Calculated properties

When C13H13N3O [Pc, #7] is calculated with r2SCAN+rVV10, the nearest neighbours (H–N) is 1.02 Å, the nearest neighbours (C–H) is 1.08 Å, the nearest neighbours (C–O) is 1.23 Å, the nearest neighbours (C–N) is 1.34 Å and the nearest neighbours (C–C) is 1.38 Å.
When CaH2Br2 [P-1] is calculated with DFT-r2SCAN, the nearest neighbours (H–H) is 0.75 Å, the nearest neighbours (Ca–H) is 2.53 Å and the nearest neighbours (H–Br) is 2.66 Å.
We ran DFT-r2SCAN on Nb4CaO6 [P4/mmm, #123] and found that its nearest neighbours (Nb–O) is 2.00 Å and its nearest neighbours (Ca–O) is 2.79 Å.
We ran r2SCAN+U+rVV10 on Rb2AgCuCl6 [I4/mmm] and found that its nearest neighbours (Cu–Cl) is 2.29 Å, its nearest neighbours (Ag–Cl) is 2.42 Å and its nearest neighbours (Rb–Cl) is 3.48 Å.
We ran DFT-r2SCAN on La2IrPt3Si4 [P-4m2] and found that its nearest neighbours (Pt–Si) is 2.45 Å, its nearest neighbours (Ir–Si) is 2.49 Å and its nearest neighbours (La–Pt) is 3.23 Å.
We ran DFT-r2SCAN on In7Pt2Sr [I4/mmm, #139] and found that its nearest neighbours (Pt–In) is 2.77 Å and its nearest neighbours (Sr–In) is 3.25 Å.
When AlPdNaF6 [P-31c, #163] is calculated with DFT-r2SCAN, the nearest neighbours (Al–F) is 1.82 Å, the nearest neighbours (Pd–F) is 2.18 Å and the nearest neighbours (Na–F) is 2.32 Å.
We ran r2SCAN+rVV10 on ordered Hf0.25Zr0.75S2 [R-3m, #166] and found that its nearest neighbours (Hf–S) is 2.54 Å and its nearest neighbours (Zr–S) is 2.56 Å.
We ran DFT-r2SCAN on Mg3GaSn4 [Pmmm] and found that its nearest neighbours (Ga–Sn) is 3.12 Å and its nearest neighbours (Mg–Sn) is 3.12 Å.
We ran r2SCAN+rVV10 on C18H24K2O8S2 [P-1, #2] and found that its nearest neighbours (H–O) is 0.96 Å, its nearest neighbours (H–C) is 1.08 Å, its nearest neighbours (C–C) is 1.39 Å, its nearest neighbours (O–S) is 1.46 Å and its nearest neighbours (K–O) is 2.70 Å.
We ran DFT-r2SCAN on Zn2Rh3Hf2 [C2/m, #12] and found that its nearest neighbours (Rh–Zn) is 2.56 Å and its nearest neighbours (Hf–Rh) is 2.67 Å.
When GaPtCa2O6 [P2_1/c, #14] is calculated with DFT-r2SCAN, the nearest neighbours (Ga–O) is 1.96 Å, the nearest neighbours (Pt–O) is 1.98 Å and the nearest neighbours (Ca–O) is 2.30 Å.
When K4CaBr6 [R-3c] is calculated with r2SCAN+rVV10, the nearest neighbours (Ca–Br) is 2.86 Å and the nearest neighbours (K–Br) is 3.24 Å.
When Np3AcRb4O12 [Im-3m, #229] is calculated with DFT-r2SCAN, the nearest neighbours (Np–O) is 1.96 Å, the nearest neighbours (Ac–O) is 2.43 Å and the nearest neighbours (Rb–O) is 3.11 Å.
When SnGeOF2 [C2/m, #12] is calculated with r2SCAN+rVV10, the nearest neighbours (Ge–O) is 1.84 Å, the nearest neighbours (Ge–F) is 1.93 Å and the nearest neighbours (Sn–O) is 2.12 Å.
We ran r2SCAN+rVV10 on C6H4INS2 [P2_12_12_1, #19] and found that its nearest neighbours (C–H) is 1.08 Å, its nearest neighbours (C–C) is 1.38 Å, its nearest neighbours (N–S) is 1.60 Å and its nearest neighbours (H–I) is 3.03 Å.
When Co3La4Ge8 [Pmm2, #25] is calculated with DFT-r2SCAN, the nearest neighbours (Co–Ge) is 2.32 Å, the nearest neighbours (Ge–Ge) is 2.58 Å and the nearest neighbours (La–Ge) is 3.16 Å.
We ran r2SCAN+rVV10 on C16H17IO3 [P-1] and found that its nearest neighbours (C–H) is 1.08 Å, its nearest neighbours (C–O) is 1.21 Å, its nearest neighbours (C–C) is 1.33 Å and its nearest neighbours (C–I) is 2.08 Å.
We ran DFT-r2SCAN on AuAgTe2 [P4/mmm, #123] and found that its nearest neighbours (Ag–Te) is 2.90 Å and its nearest neighbours (Au–Te) is 2.90 Å.
When ZnCuPtNi [F-43m, #216] is calculated with DFT-r2SCAN, the nearest neighbours (Ni–Cu) is 2.54 Å, the nearest neighbours (Ni–Zn) is 2.54 Å and the nearest neighbours (Pt–Cu) is 2.54 Å.
We ran DFT-r2SCAN on Mn2Pd8Sn [C2/m] and found that its nearest neighbours (Mn–Pd) is 2.67 Å and its nearest neighbours (Pd–Sn) is 2.72 Å.
When CuMo4Nb5 [P4/mmm, #123] is calculated with DFT-r2SCAN, the nearest neighbours (Nb–Cu) is 2.72 Å and the nearest neighbours (Nb–Mo) is 2.75 Å.
We ran r2SCAN+rVV10 on La4Sb2TeS [Imma, #74] and found that its nearest neighbours (La–S) is 3.09 Å, its nearest neighbours (La–Sb) is 3.15 Å and its nearest neighbours (La–Te) is 3.21 Å.
When Ga3RuHf3 [Cmcm, #63] is calculated with DFT-r2SCAN, the nearest neighbours (Ga–Ga) is 2.46 Å, the nearest neighbours (Ru–Ga) is 2.50 Å and the nearest neighbours (Hf–Ga) is 2.70 Å.
When Sr2P [Cmce, #64] is calculated with r2SCAN+rVV10, the nearest neighbours (Sr–P) is 3.00 Å.
We ran DFT-r2SCAN on HfTaNb [I4mm] and found that its nearest neighbours (Ta–Nb) is 2.77 Å and its nearest neighbours (Hf–Nb) is 3.01 Å.
When Ir4MgSc5 [P4/mmm, #123] is calculated with DFT-r2SCAN, the nearest neighbours (Sc–Ir) is 2.74 Å and the nearest neighbours (Sc–Mg) is 3.17 Å.
We ran r2SCAN+rVV10 on ErHoCBr2 [P3m1, #156] and found that its nearest neighbours (Er–C) is 2.51 Å, its nearest neighbours (Ho–C) is 2.51 Å, its nearest neighbours (Er–Br) is 2.86 Å and its nearest neighbours (Ho–Br) is 2.87 Å.
We ran DFT-r2SCAN on Al3Pd2Rh [P-3m1, #164] and found that its nearest neighbours (Pd–Al) is 2.59 Å and its nearest neighbours (Rh–Al) is 2.61 Å.
We ran r2SCAN+rVV10 on La4GeBi2Se [P2/m, #10] and found that its nearest neighbours (La–Ge) is 3.09 Å, its nearest neighbours (La–Se) is 3.15 Å and its nearest neighbours (La–Bi) is 3.25 Å.
When ReAlCl8 [Cmcm, #63] is calculated with r2SCAN+rVV10, the nearest neighbours (Al–Cl) is 2.09 Å and the nearest neighbours (Re–Cl) is 2.22 Å.
We ran DFT-r2SCAN on BiInMg4 [P4/mmm, #123] and found that its nearest neighbours (Mg–In) is 2.88 Å and its nearest neighbours (Mg–Bi) is 3.05 Å.